First-principles data

SrZrO3 [Imma] | PBEsol (remark: doubtful: it includes the strain energy of another functional's geometry) | energy difference ΔE with respect to the Pm-3m phase: -46.20 meV per atom